gaseous Rh(iPr-amd)(C2H4)⁺, doublet, cation of: (N,N'-diisopropylacetamidinato)(ethylene)rhodium by ωB97X-D3(BJ) → ∠N–Rh–N 66 °